r2SCAN+rVV10 predicts that the ligand transfer F* + CF3COOH → CF3COO* + HF, which hands CF3COO to a top La atom (originally bonded to 9 F) on LaF3 (0001) (surface unit cell of 1.33 nm²) (remark: the saddle covers only part of the step; the saddle may be that of another motion) has a Bader charge of the reacting La atom at the transition state of 2.39 e, a Bader charge of the reacting F atom at the transition state of -0.76 e and a Bader charge of the reacting H atom at the transition state of 0.73 e.
r2SCAN+rVV10 gives the etch step CH3F(g) → CH3 (on 1 O) + F (on 3 La), with the surface's La-O formed (CH3F breaking its C-F bond) on h-La2O3(0001), bare (1.20 nm² supercell) (remark: charges from the smooth valence density) a Bader charge of the reacting La atom at the transition state of 2.10 e, a Bader charge of the reacting O atom at the transition state of -1.36 e, a Bader charge of the reacting C atom at the transition state of 0.11 e and a Bader charge of the reacting F atom at the transition state of -0.70 e.